Ca2MnO4 in Cmce; hybrid DFT (HSE06); theoretical minimum direct energy gap: 2.78 eV